DFT results

When Ta3Mo (#63) (on the lattice of V3Mo) is calculated with r2SCAN meta-GGA, the λ_e-ph is 0.567 and the electron MFP at 300 K is 8.138 nm. When Ta3VC2 (#6) is calculated with r2SCAN meta-GGA, the λ_e-ph is 0.207 and the electron MFP at 300 K is 12.70 nm.